{"formula": "Ca2HgI4", "sg": "R-3m", "case": "neutral Ca-on-I antisite (site 1 of 2), 28-atom cell", "xc": "rVV10", "remark": "doubtful", "total magnetization of the cell [μ_B]": 0.333, "largest single-site spin moment (m_max) [μ_B]": 0.064}
{"formula": "NbBr₂I₂", "sg": "Immm, No. 71", "case": "Te_{I} (site 1 of 2), site fraction 1/16", "xc": "r²SCAN+rVV10", "total magnetization of the cell [μ_B]": 1, "largest single-site spin moment (m_max) [μ_B]": 0.385}
{"formula": "K₂PtBr₄", "sg": "P4/mmm, No. 123", "case": "Te_{Br}, site fraction 1/16", "xc": "PBEsol", "total magnetization of the cell [μ_B]": 1}
{"formula": "Cs3CoH6", "sg": "Fm-3m", "case": "neutral H vacancy, 30-atom cell", "xc": "PBEsol+SOC", "total magnetization of the cell [μ_B]": 0.999, "largest single-site spin moment (m_max) [μ_B]": 0.666, "largest magnitude of the atomic orbital moment μL [μ_B]": 0.011}
{"formula": "UWB₄", "sg": "Cmmm, No. 65", "case": "V_{B}× (site 1 of 3), 24-atom simulation cell", "xc": "HSE06", "remark": "doubtful", "total magnetization of the cell [μ_B]": 6.474}
{"formula": "Al₄PAs₃", "sg": "Pmn2₁, No. 31", "case": "Ti_{Al} (site 3 of 4), site fraction 1/16", "xc": "r²SCAN", "total magnetization of the cell [μ_B]": 1, "largest single-site spin moment (m_max) [μ_B]": 0.827}
{"formula": "kieserite-type H₂NiSeO₅", "case": "V_{H}×, 36-atom simulation cell", "xc": "PBEsol+SOC", "total magnetization of the cell [μ_B]": 6.995, "largest single-site spin moment (m_max) [μ_B]": 1.565, "largest magnitude of the atomic orbital moment μL [μ_B]": 0.147}
{"formula": "squaric acid (C₂HO₂)", "case": "Br_{O} (site 4 of 4), site fraction 1/16", "xc": "r²SCAN+D3(BJ)", "total magnetization of the cell [μ_B]": 0.999, "largest single-site spin moment (m_max) [μ_B]": 0.303}
{"formula": "PtAg₃", "sg": "Pm3̄m, No. 221", "case": "Fe_{Pt}, site fraction 1/8", "xc": "r²SCAN", "total magnetization of the cell [μ_B]": 3.216, "largest single-site spin moment (m_max) [μ_B]": 3.353}
{"formula": "MgTiNb₂O₈", "sg": "C2, No. 5", "case": "Ge_{Nb} (8-fold site), site fraction 1/4", "xc": "PBEsol", "total magnetization of the cell [μ_B]": 1, "largest single-site spin moment (m_max) [μ_B]": 0.163}
{"formula": "InSbSe3", "case": "Pb substituting for In in a sheet, 25% Pb", "xc": "mTASK", "remark": "doubtful: the moment doesn't fit the electron count, so bands are partly filled on this k-mesh", "total magnetization of the cell [μ_B]": 0.778, "largest single-site spin moment (m_max) [μ_B]": 0.095}
{"formula": "Na₂SrSnCl₆", "sg": "R3, No. 146", "case": "Ca_{Na} (site 1 of 2), site fraction 1/8", "xc": "PBEsol", "total magnetization of the cell [μ_B]": 1, "largest single-site spin moment (m_max) [μ_B]": 0.111}
{"formula": "Ga₃AsSb₂", "sg": "Pmm2, No. 25", "case": "V_{Sb}× (site 2 of 3), 24-atom simulation cell", "xc": "r²SCAN", "remark": "doubtful", "total magnetization of the cell [μ_B]": 0.445, "largest single-site spin moment (m_max) [μ_B]": 0.056}
{"formula": "wolframite-type MgWO4", "sg": "P2/c", "case": "Bi substituting for Mg, 1 in 4", "xc": "optB88-vdW", "total magnetization of the cell [μ_B]": 0.994, "largest single-site spin moment (m_max) [μ_B]": 0.312}
{"formula": "Cd4Hg2S5Se", "sg": "P3m1", "case": "Bi substituting for Hg (next to 1 S and 3 Se), 1 in 6", "xc": "LDA", "remark": "doubtful", "total magnetization of the cell [μ_B]": 0.149, "largest single-site spin moment (m_max) [μ_B]": 0.045}
{"formula": "r-BN", "sg": "R3m", "case": "neutral B interstitial, 64-atom cell", "xc": "r²SCAN+rVV10", "total magnetization of the cell [μ_B]": 1, "largest single-site spin moment (m_max) [μ_B]": 0.183}